DFT results

pyrite-type palladium diantimonide by r2SCAN meta-GGA -> modulus of rigidity 37.2 GPa, Young's modulus of elasticity 98.8 GPa, Poisson's ratio (μ) 0.33, calculated density 8.37 g/cm^3, K 96.0 GPa, elastic anisotropy index Aᵁ 0.84 [experiment: density 8.625 g/cm³ (pyrite, 298 K)]
Ba2GeSbAs (P21/m) by r2SCAN+rVV10 -> modulus of rigidity 7.5 GPa, Young's modulus of elasticity 20.5 GPa, Poisson's ratio (μ) 0.37, calculated density 5.08 g/cm^3, K 23.0 GPa, elastic anisotropy index Aᵁ 3.9
Sc4P3S (Pm-3m) by r2SCAN meta-GGA -> modulus of rigidity 75.1 GPa, Young's modulus of elasticity 182 GPa, Poisson's ratio (μ) 0.21, calculated density 3.42 g/cm^3, K 105 GPa, elastic anisotropy index Aᵁ 0.29
HoCo2Si2 (I4/mmm) by r2SCAN meta-GGA -> modulus of rigidity 110 GPa, Young's modulus of elasticity 270 GPa, Poisson's ratio (μ) 0.22, calculated density 7.90 g/cm^3, K 162 GPa, elastic anisotropy index Aᵁ 0.18
Sr2GaGeAs (P21/m) by r2SCAN+rVV10 -> modulus of rigidity 20.6 GPa, Young's modulus of elasticity 52.3 GPa, Poisson's ratio (μ) 0.27, calculated density 4.49 g/cm^3, K 36.7 GPa, elastic anisotropy index Aᵁ 0.77
ScTiCu4ZnGa (P4/mmm) by r2SCAN meta-GGA -> modulus of rigidity 51.8 GPa, Young's modulus of elasticity 137 GPa, Poisson's ratio (μ) 0.32, calculated density 7.28 g/cm^3, K 131 GPa, elastic anisotropy index Aᵁ 2.0
La2Y3Mg (P-1) by r2SCAN meta-GGA -> modulus of rigidity 16.0 GPa, Young's modulus of elasticity 41.4 GPa, Poisson's ratio (μ) 0.29, calculated density 4.77 g/cm^3, K 32.6 GPa, elastic anisotropy index Aᵁ 1.8
Ca2CoRhO6 (P-1) by r2SCAN+U -> modulus of rigidity 62.8 GPa, Young's modulus of elasticity 167 GPa, Poisson's ratio (μ) 0.33, calculated density 5.00 g/cm^3, K 166 GPa, elastic anisotropy index Aᵁ 0.56